DFT results

| Crystal | Case | Method | Remark | Result |
|---|---|---|---|---|
| CH2CF2 on the (100) surface of rhodium | - | optB88-vdW//rev-vdW-DF2 | the same calculation in rev-vdW-DF2 missed its lab check | adsorption energy (negative if bound) -1.41 eV; formation energy (against CH4(g), HF(g) and H2(g)) 2.26 eV |
| Ru(CH2CHCH2)2(cod) adsorbed on Ru(0001) precovered with 7.5 O per nm² | 1.59 nm² cell, cod: 1,5-cyclooctadiene | optB88-vdW//rev-vdW-DF2 | the same calculation in rev-vdW-DF2 missed its lab check on clean surfaces | adsorption energy (negative if bound) -1.66 eV |
| B-precovered Mo(321) (16.2 B per nm²) with adsorbed MoOCl4 | surface cell area 1.11 nm² | optB88-vdW//rev-vdW-DF2 | the same calculation in rev-vdW-DF2 missed its lab check on clean surfaces; it may split as it lands; the search may have missed a lower arrangement of the layer | adsorption energy (negative if bound) -3.85 eV; change in adsorption energy from the clean surface (positive if weaker) 2.94 eV |
| NH2/GaN(0001), H on 3/4 of the outermost Ga atoms | 0.95 intact molecules per nm² | HSE06-D3//r2SCAN+rVV10 | not checked against measurements; the slab has an unscreened polarization field; at best metastable, as a reacted form is lower in r2SCAN+rVV10 | adsorption energy (negative if bound) -1.67 eV |
| SiH2I2 adsorbed on Si-terminated CoSi2(111) precovered with 3.4 (EtCp) per nm² | 1.49 nm² cell | optB88-vdW//rev-vdW-DF2 | the same calculation in rev-vdW-DF2 missed its lab check on clean surfaces; the layer has a lower arrangement that the search missed | adsorption energy (negative if bound) -0.66 eV |
| BH3 adsorbed on Ir(111) precovered with 1.9 acac per nm² | 1.61 nm² cell, acac: acetylacetonate | rev-vdW-DF2 | this method missed its lab check on clean surfaces | adsorption energy (negative if bound) -2.67 eV |
| EtNH2 adsorbed on bare monoclinic HfO2(-111) | coverage 0.76 per nm², intact | HSE06-D3//r2SCAN+rVV10 | - | adsorption energy (negative if bound) -1.70 eV |